Calculations on the post-reaction complex of the ligand exchange WCl6 + Al(C2H5)3 → W(C2H5)Cl5 + Al(C2H5)2Cl in the gas phase (singlet spin state) with ωB97X-D3(BJ) yield a W–Cl distance (bond broken in the reaction) of 4.56 angstrom, a MBO(W–Cl) for the bond broken during the reaction of 0.00, an Al–C distance (bond broken in the reaction) of 3.47 angstrom, a MBO(Al–C) for the bond broken during the reaction of 0.00, a tungsten–carbon distance for the bond that the reaction forms of 2.14 angstrom and a Mayer bond order of the new W–C bond made by the reaction of 1.00.